Formula; System; Functional; Remark; Result
clean rutile SnO₂(110); ordered monolayer of the phosphonic acid C12H24F3O3P (R-PO(OH)2 → RPO3H* + H*, R = 12,12,12-trifluorododecyl, H* on a surface anion), packing density 4.66 molecules/nm², 2 per supercell; rev-vdW-DF2; "sensitive to the slab's thickness; not every molecule is bonded to the surface"; "number of gauche defects in the chains 0 per cell; average number of bonds to the surface 1 per molecule; average O(molecule)–Sn(surface) bond distance 2.12 Å"
bare α-Al2O3(0001); ordered monolayer of the phosphonic acid C11H26NO3P (R-PO(OH)2 → RPO3H* + H*, R = 11-aminoundecyl, H* on a surface anion), 5.11 molecules per nm², 1 per cell; rev-vdW-DF2; "protons moved, so the layer isn't quite the equation's product; includes a rearrangement of the surface"; "number of gauche defects in the chains 0 per cell; average number of bonds to the surface 3 per molecule; average O(molecule)–Al(surface) bond distance 1.84 Å"